At the r²SCAN level, Sc3Se3S [No. 214] shows a closest Sc–Se contact distance of 2.67 Å and a closest Sc–S contact distance of 2.69 Å.
At the r²SCAN level, TaRh2Cu [No. 123] shows a ρ × λ (worst axis) of 33.6 ×10⁻¹⁶ Ω m².
At the r²SCAN level, CaPdAl [Pbcm] shows a 4d orbital population per Pd atom (occupied states) of 9.5, a barycentre of the filled part of the Pd 4d band referenced to the Fermi energy of -3.55 eV, a 3p orbital population per Al atom (occupied states) of 2.6 and a barycentre of the filled part of the Al 3p band referenced to the Fermi energy of -2.72 eV.
At the r2SCAN+rVV10 level, ZrTiS6 [Pm] shows an in-plane electron mass of 0.71 m_e, an n-type DOS effective mass of 1.5 m_e, an effective density of states for electrons at room temperature of 4.4e+19 per cm³, an energy offset of the second conduction band from the first of 0.46 eV, a mh of 0.86 m_e and an in-plane mh* of 0.58 m_e.